DFT results

Task: estimate the GGA-PBEsol result for tetragonal SnSiGe₂(110) surface [#122] (d_slab = 8.3 Å, hydrogen termination) (remark: doubtful: it includes the strain energy of another functional's geometry).
Answer: excess energy per unit surface area vs. the bulk and free H₂ molecules 0.358 J/m²

Q: What does GGA-PBEsol give for Ge(111) surface (d_slab = 6.5 Å, hydrogen termination)?
A: The excess energy per unit surface area vs. the bulk and free H₂ molecules is 0.304 J/m².